DFT results

Formula	Symmetry	Case	Method	Remark	Result
Cu2InAlS4	I-4	(110) surface, ending in CuInS2 over S, from the bulk band edges	HSE06	-	IP 6.1 eV
zircon-type hafnium(IV) silicate	-	Ti substituting for Hf	PBE0	-	ε(+/0) − Ev 0.48 eV; ε(0/-) − Ev 4.17 eV; ε(-/2-) − Ev 6.77 eV
(111) Mn2Al3 surface	P4132	terminated by 3 Al over 3 Mn	r²SCAN	-	work function Φ 4.1 eV
aluminium nitride (AlN)	-	defect pair of Ga substituting for Al and B substituting for Al	HSE06	-	total magnetic moment in charge state +1 1 μ_B; total magnetic moment in charge state 0 0 μ_B
InAlSb (75.6% In)	F-43m	random-alloy phase	r2SCAN+rVV10	-	mean first-shell distance R for In–Sb pairs 2.82 Å; mean first-shell distance R for Al–Sb pairs 2.69 Å
Zr3C	R-3m	(10-11) surface, ending in half a plane of Zr over Zr and C	r²SCAN	-	work function Φ 3.4 eV
(101) Ni5Sb2 surface	C2/m	terminated by Ni5Sb2 over Ni5Sb2	r²SCAN	-	vertical relaxation of surface antimony (negative towards the centre of the slab) 0.17 Å; vertical relaxation of surface nickel (negative towards the centre of the slab) -0.10 Å
Ba3LaIr2O9	C2/c	(110) surface, ending in Ba2O (out of Ba2Ir2O) over O, half a plane of O, 2 Ir (out of Ba2Ir2O) and 2 O	r²SCAN	-	vertical relaxation of surface barium (negative towards the centre of the slab) -0.30 Å; vertical relaxation of surface oxygen (negative towards the centre of the slab) -0.10 Å
(111) MnCoSb surface	Fm-3m	terminated by 4 Mn over Co	r²SCAN	-	work function Φ 3.7 eV
Sr2ZnS3	Pnma	Li substituting for Sr, Wyckoff position 4c at (0.24, 0.25, 0.96), growth conditions giving the defect its lowest formation energy	r2SCAN with HSE06 band edges	further charges may be stable	defect formation energy ΔHD,q (q = +1, EF = EV) 0.80 eV; defect formation energy ΔHD,q (q = 0, EF = EV) 1.27 eV; defect formation energy ΔHD,q (q = -1, EF = EV) 1.80 eV
PaHCl2	R3m	-	r2SCAN+rVV10	-	formation enthalpy -1.6 eV/atom
columbite magnesium metaniobate	-	Ti substituting for Nb	HSE06	further charges may be stable	ε(3+/+) − Ev 0.83 eV; Ec − ε(3+/+) 4.48 eV; ε(+/-) − Ev 1.40 eV; Ec − ε(+/-) 3.91 eV